a collision-limit estimate on ωB97M-V//PBE0-D3(BJ) gives the gas-phase reaction [In(NMe2)3]2 → 2 In(NMe2)3 (remark: not checked against measurements) a common logarithm of an upper bound on the high-pressure-limit rate constant in s⁻¹ at 200 °C of -2.5, a common logarithm of an upper bound on the high-pressure-limit rate constant in s⁻¹ at 300 °C of 1.4 and a common logarithm of an upper bound on the high-pressure-limit rate constant in s⁻¹ at 400 °C of 4.0.
a collision-limit estimate on CCSD(T)//PBE0-D3(BJ) gives the gas-phase reaction Cr(CO)5(NCMe) → Cr(CO)5 + MeCN (NCMe: acetonitrile) (remark: not checked against measurements; the program warned about an electronic state) a common logarithm of an upper bound on the high-pressure-limit rate constant in s⁻¹ at 200 °C of 3.1, a common logarithm of an upper bound on the high-pressure-limit rate constant in s⁻¹ at 300 °C of 5.7 and a common logarithm of an upper bound on the high-pressure-limit rate constant in s⁻¹ at 400 °C of 7.6.
a collision-limit estimate on CCSD(T)//PBE0-D3(BJ) gives the gas-phase reaction [ZnH(OMe)]2 → 2 ZnH(OMe) (remark: not checked against measurements) a common logarithm of an upper bound on the high-pressure-limit rate constant in s⁻¹ at 200 °C of -2.2, a common logarithm of an upper bound on the high-pressure-limit rate constant in s⁻¹ at 300 °C of 1.4 and a common logarithm of an upper bound on the high-pressure-limit rate constant in s⁻¹ at 400 °C of 3.9.
a collision-limit estimate on ωB97M-V//PBE0-D3(BJ) predicts that the gas-phase reaction MoCl4(NCMe)2 → MoCl4(NCMe) + MeCN (NCMe: acetonitrile) (remark: not checked against measurements; at the collision or kT/h limit) has a common logarithm of an upper bound on the high-pressure-limit rate constant in s⁻¹ at 200 °C of 13.0.